[DFT-r2SCAN] lutetium rhodium palladium germanide LuRhPdGe2 (space group I-4m2, #119): net magnetic moment = 0.00 μB per atom
[DFT-HSE06] RbReSiN4 (space group P63): calculated least direct gap = 3.15 eV, calculated band gap with spin-orbit coupling = 2.96 eV